1. β-Ga2O3 (C2/m) with Cl on 2.78% of the O sites (1.6×10²¹ cm⁻³), periodic array of neutral dopants, site beside 3 Ga (1 of them tetrahedral), at the undoped r2SCAN lattice, site symmetry m, no spin-orbit coupling: LAK on r2SCAN geometries (remark: the same calculation in HSE06 missed its lab check) calculated E_g(doped) − E_g(undoped), taken between host-like band edges 0.013 eV
2. GaAs (F-43m) with Zn on 6.25% of the Ga sites (1.4×10²¹ cm⁻³), periodic array of neutral dopants, at the undoped r2SCAN lattice, no spin-orbit coupling: r²SCAN (remark: the same calculation in HSE06 missed its lab check) calculated E_g(doped) − E_g(undoped), taken between host-like band edges 0.001 eV
3. 2H-WS2 (P63/mmc) with Ta on 12.5% of the W sites (2.3×10²¹ cm⁻³), bulk layered crystal, periodic array of neutral dopants, at the undoped r2SCAN+rVV10 lattice, no spin-orbit coupling: HSE06 on r2SCAN+rVV10 geometries (remark: this method missed its lab check) calculated E_g(doped) − E_g(undoped), taken between host-like band edges -0.215 eV
4. bulk SnO2 (P42/mnm) in which Ta substitutes for 6.25 mol% of the Sn (dopant density 1.7×10²¹ cm⁻³), periodic array of neutral dopants, at the undoped r2SCAN lattice, no spin-orbit coupling: HSE06 on r2SCAN geometries (remark: this method missed its lab check) calculated E_g(doped) − E_g(undoped), taken between host-like band edges 0.029 eV